Computed values

compound, symmetry, theory, result
YNiB4, I4/mmm, r2SCAN meta-GGA, mass density 5.28 g/cm³; E_compound − E_competing phases -33 meV/atom; E_coh 6.20 eV/atom; N(EF) 0.28 per eV per atom
Hf2AlSi, Amm2, r2SCAN meta-GGA, calculated energy band gap 0.0 eV
Ga3SiCN3, Pm, HSE06 hybrid DFT, calculated smallest valence-to-conduction band separation at the same k-point 3.89 eV
LiBaB3S6(010) slab, Cc, r²SCAN+rVV10, surface energy 0.7 J/m²